alpha-Si₃N₄, interstitial Ti by HSE06 (remark: this charge state isn't settled) => distance from the Ti atom to its nearest neighbour, N (charge +3) 2.21 Å, distance from the Ti atom to its nearest neighbour, N (charge +2) 2.37 Å, distance from the Ti atom to its nearest neighbour, N (charge +1) 2.40 Å, distance from the Ti atom to its nearest neighbour, N (charge 0) 2.38 Å, distance from the Ti atom to its nearest neighbour, N (charge -3) 2.20 Å
anosovite-type Ta₃N₅, Ti at the Ta position, Wyckoff position 4c, coordinated by 6 N at an average distance of 2.08 Å by DD-RSH-CAM => distance from the Ti atom to its nearest neighbour, N (charge +3) 2.01 Å, displacement of the Ti atom from the lattice site (charge +3) 0.19 Å
GaN, Ti at the Ga position by HSE06 => distance from the Ti atom to its nearest neighbour, N (charge +1) 1.91 Å, displacement of the Ti atom from the lattice site (charge +1) 0.03 Å, distance from the Ti atom to its nearest neighbour, N (charge 0) 1.97 Å, displacement of the Ti atom from the lattice site (charge 0) 0.07 Å
h-BN (P63/mmc), Ti on B's site by DD-RSH-CAM => distance from the Ti atom to its nearest neighbour, N (charge +1) 1.79 Å, displacement of the Ti atom from the lattice site (charge +1) 0.94 Å, distance from the Ti atom to its nearest neighbour, N (charge 0) 1.88 Å, displacement of the Ti atom from the lattice site (charge 0) 1.07 Å, distance from the Ti atom to its nearest neighbour, N (charge -1) 1.94 Å, displacement of the Ti atom from the lattice site (charge -1) 1.22 Å
YAl3N4 (Cm), interstitial Ti, an ordered alloy by r²SCAN (remark: this charge state isn't settled) => distance from the Ti atom to its nearest neighbour, N (charge +4) 1.89 Å, distance from the Ti atom to its nearest neighbour, N (charge +3) 1.91 Å, distance from the Ti atom to its nearest neighbour, N (charge +1) 2.13 Å, distance from the Ti atom to its nearest neighbour, N (charge 0) 2.14 Å, distance from the Ti atom to its nearest neighbour, N (charge -1) 2.12 Å
wurtzite InN (P63mc), interstitial Ti by r²SCAN => distance from the Ti atom to its nearest neighbour, N (charge +4) 1.90 Å
Si2ON2 (Cmc21), Ti on Si's site by r²SCAN => distance from the Ti atom to its nearest neighbour, N (charge -3) 2.00 Å, displacement of the Ti atom from the lattice site (charge -3) 0.49 Å
Al₇BN₈ (Cm), Ti at the Al position, alloy with ordered site occupancy, 4b crystallographic site with 4 adjacent nitrogen atoms, 1.90 Å away on average by DD-RSH-CAM => distance from the Ti atom to its nearest neighbour, N (charge +1) 1.87 Å, displacement of the Ti atom from the lattice site (charge +1) 0.07 Å, distance from the Ti atom to its nearest neighbour, N (charge 0) 1.96 Å, displacement of the Ti atom from the lattice site (charge 0) 0.08 Å, distance from the Ti atom to its nearest neighbour, N (charge -1) 2.01 Å, displacement of the Ti atom from the lattice site (charge -1) 0.24 Å